* intermetallic VPt3Zn2 (P4/mmm, No. 123), (101) surface plane, 10.7 Å film: r²SCAN+SOC (remark: doubtful: the cell, or its vacuum, may be too small for this result) surface energy 2.0 J/m²
* intermetallic VCr5 (Cmmm, No. 65), (010) surface plane, 12.0 Å film: vdW-DF3-opt1 (remark: doubtful: it includes the strain energy of another functional's geometry) surface energy 3.6 J/m²
* intermetallic V8Au (I4/mmm, No. 139), (101) surface plane, 11.6 Å film: PBEsol surface energy 2.8 J/m²
* LiO2 (Pa-3), (001) surface, 12.0 Å film: HSE06 (remark: doubtful: it includes the strain energy of another functional's geometry) surface energy -1.4 J/m²
* ZrTiN (zirconium titanium nitride) (C2/m, No. 12), (010) surface plane, 4.7 Å film: r²SCAN+rVV10 surface energy 2.5 J/m²
* intermetallic SrAu2Zn2 (P4/nmm, No. 129), (100) surface plane, 9.0 Å film: r²SCAN surface energy 0.8 J/m²
* C40 niobium digermanide, (0001) surface plane, 6.8 Å film: r²SCAN+SOC (remark: doubtful: it includes the strain energy of another functional's geometry) surface energy 1.9 J/m²
* intermetallic TiV4Pt5 (P4/mmm, No. 123), (110) surface plane, 7.6 Å film: r²SCAN+D3(BJ) (remark: doubtful: it includes the strain energy of another functional's geometry) surface energy 3.3 J/m²
* HgZn2S3 (mercury zinc sulfide) (P21, No. 4), (110) surface plane, 3.8 Å film: LDA (remark: doubtful: it includes the strain energy of another functional's geometry) surface energy 0.4 J/m²
* Nb2S (niobium sulfide) (C2/m, No. 12), (100) surface plane, 6.8 Å film: r²SCAN surface energy 1.1 J/m²
* intermetallic VSn2 (P6422, No. 181), (0001) surface plane, 7.3 Å film: PET-OMat-S (machine-learned potential) surface energy 0.7 J/m²
* intermetallic CoPt3Ni3 (Imm2, No. 44), (010) surface plane, 9.0 Å film: EAM (force field) surface energy 2.3 J/m²
* Ru2Ni3Al5 (Cmmm), (100) surface, 8.1 Å film: PET-OMat-S (machine-learned potential) surface energy 1.9 J/m²
* BaCuBiAs (barium copper bismuth arsenide) (P4/nmm, No. 129), (100) surface plane, 10.9 Å film: r²SCAN (remark: doubtful: it includes the strain energy of another functional's geometry) surface energy 0.6 J/m²
* TiGa2F8 (C2/m), (010) surface, 6.9 Å film: LDA (remark: doubtful: it includes the strain energy of another functional's geometry) surface energy 0.4 J/m²
* Sc2Ni2In (P4/mbm), (100) surface, 7.1 Å film: LDA (remark: doubtful: it includes the strain energy of another functional's geometry) surface energy 1.8 J/m²
* PdCrO4 (palladium chromium oxide) (Cmmm, No. 65), (100) surface plane, 9.4 Å film: r²SCAN surface energy 1.2 J/m²
* intermetallic Fe3Pt2Ni (C2/m, No. 12), (100) surface plane, 6.4 Å film: PBEsol surface energy 1.7 J/m²
* Sc4GaC2Bi (P-6m2, No. 187), (11-20) surface plane, 8.4 Å film: BEEF-vdW (remark: doubtful: it includes the strain energy of another functional's geometry) surface energy 1.3 J/m²
* intermetallic Pd5Ag2 (C2/c, No. 15), (001) surface plane, 7.1 Å film: EAM (force field) surface energy 1.6 J/m²
* Fr2TeS2 (Cmc21), (110) surface, 19.2 Å film: r²SCAN+rVV10 (remark: doubtful: it includes the strain energy of another functional's geometry) surface energy 0.3 J/m²
* RbScTe2 (rubidium scandium telluride) (P63/mmc, No. 194), (11-20) surface plane, 8.5 Å film: r²SCAN surface energy 0.3 J/m²
* intermetallic Ti4MoIr3 (I4/mmm, No. 139), (100) surface plane, 8.8 Å film: HSE06 (remark: doubtful: it includes the strain energy of another functional's geometry) surface energy 2.5 J/m²
* V3W3Ge2 (vanadium tungsten germanide) (R32, No. 155), (10-10) surface plane, 7.9 Å film: r²SCAN surface energy 2.7 J/m²